Formula & Symmetry & System & Functional & Remark & Surface energy [J/m2] \\
\hline
Nb5Ir4Pd & P4/mmm & (110) surface, 6.0 Å film & LDA & doubtful: it includes the strain energy of another functional's geometry & 3.2 \\